DFT results

[DFT (PBEsol)] hexagonal LaAlCO in #186: total (electronic + ionic) dielectric constant = 22
[DFT (PBEsol)] triclinic indium aluminum gallium nitride InAl₂Ga₃N₆ in #1: total (electronic + ionic) dielectric constant = 10
[r²SCAN+D4] rhombohedral lithium lutetium sulfide LiLuS₂ in #166: total (electronic + ionic) dielectric constant = 17
[DFT (r2SCAN)] hexagonal GeO₂, +1.5% biaxial strain in the (0001) plane: total (electronic + ionic) dielectric constant = 6; vs measured: unstrained GeO2 (phase not stated): static permittivity = 7.44 (in the basal plane, 298 K, infrared)
[DFT (PBEsol)] K5AuO2Te in P4/mmm: total (electronic + ionic) dielectric constant = 8
[DFT (PBEsol)] rhombohedral Mg₂Cd₃S₄Se in #160 (remark: doubtful): total (electronic + ionic) dielectric constant = 9
[DFT (r2SCAN)] rhombohedral lithium tantalum oxide Li₇TaO₆ in #146, -2.25% biaxial strain in the (11-20) plane: total (electronic + ionic) dielectric constant = 11
[DFT (PBEsol)] CsCaP in P4/nmm, +0.5% biaxial strain in the (001) plane: total (electronic + ionic) dielectric constant = 13
[DFT (r2SCAN)] Rb2TiF4Cl2 in C2/m: total (electronic + ionic) dielectric constant = 7
[DFT (PBEsol)] rhombohedral Ba₃GeS₄O in #160: total (electronic + ionic) dielectric constant = 12
[r²SCAN+D3(BJ)-ATM] monoclinic barium zinc cadmium oxide Ba₂ZnCd₃O₆ in #5 (remark: doubtful): total (electronic + ionic) dielectric constant = 38
[DFT (PBEsol)] MgBiO3 in R3: total (electronic + ionic) dielectric constant = 20